Calculated properties

harmonic transition-state theory on RPBE//rev-vdW-DF2 gives decomposition of adsorbed Ru(CO)5 to adsorbed Ru(CO)4 and adsorbed CO on Ru(0001) with 5.0 preadsorbed O atoms per nm² (in-plane cell area 1.59 nm²) (remark: may be too fast, as any rise to the separated fragments isn't counted) a log10 of the unblocked reaction probability per gas-surface encounter at 300 °C (no blocking by the layer) of 0.0. harmonic transition-state theory on r²SCAN+rVV10//rev-vdW-DF2 gives the reaction Ir(EtCp)(chd)* → Ir(cyclo[CH2CHCHCHCHCH])(EtCp)* + H* on Ir(211) precovered with 7.7 CO per nm² (1.82 nm² cell, chd: 1,3-cyclohexadiene) (remark: the same calculation in rev-vdW-DF2 missed its lab check on clean surfaces' barriers; may be too fast, as any rise to the separated fragments isn't counted) a log10 of the unblocked reaction probability per gas-surface encounter at 300 °C (no blocking by the layer) of 0.0. harmonic transition-state theory on optB88-vdW//rev-vdW-DF2 predicts that the elementary step CH3CH2I* → CH2CH2I* + H* on Rh(111) precovered with 1.9 cyclopentadienyl groups per nm² (in-plane cell area 1.57 nm²) (remark: the same calculation in rev-vdW-DF2 missed its lab check on clean surfaces' barriers; any barrier to entering the layer is left out; only an estimate, as no saddle converged; further bonds break past the saddle) has a log10 of the unblocked reaction probability per gas-surface encounter at 300 °C (no blocking by the layer) of -0.6. harmonic transition-state theory on RPBE//rev-vdW-DF2 gives the reaction CH3CH(CH3)OH* → CH3CH(CH2)OH* + H* on Mo(110) precovered with 1.7 PhEt per nm² (1.75 nm² cell, PhEt: ethylbenzene) (remark: the search may have missed a lower arrangement of the layer; any barrier to entering the layer is left out; may be too fast, as any rise to the separated fragments isn't counted) a log10 of the unblocked reaction probability per gas-surface encounter at 300 °C (no blocking by the layer) of -13.5.